First-principles data

[r2SCAN+rVV10] Fr3Cu2Br7 (I4/mmm): states at the Fermi level = 0.24 per eV per atom
[r2SCAN meta-GGA] V6AuGa (#200): states at the Fermi level = 1.13 per eV per atom
[r2SCAN meta-GGA] CrFeRh (I4mm): states at the Fermi level = 0.22 per eV per atom
[r2SCAN meta-GGA] BiTh2N2 (#139): states at the Fermi level = 0.16 per eV per atom
[r2SCAN meta-GGA] MgAg14Ge (#38): states at the Fermi level = 0.28 per eV per atom
[r2SCAN meta-GGA] MgNbCo2 (P4/mmm): states at the Fermi level = 0.42 per eV per atom
[r2SCAN meta-GGA] YPd7Sn2 (#139): states at the Fermi level = 0.33 per eV per atom
[r2SCAN meta-GGA] Ni3Pd5 (P4/mmm): states at the Fermi level = 1.01 per eV per atom
[r2SCAN meta-GGA] Mg6GaSn (Amm2): states at the Fermi level = 0.35 per eV per atom
[r2SCAN meta-GGA] CoRh4Pt (P4/mmm): states at the Fermi level = 1.41 per eV per atom
[r2SCAN meta-GGA] Mg8PdCu2 (#12): states at the Fermi level = 0.33 per eV per atom
[r2SCAN meta-GGA] Mg3CrAu12 (#123): states at the Fermi level = 0.31 per eV per atom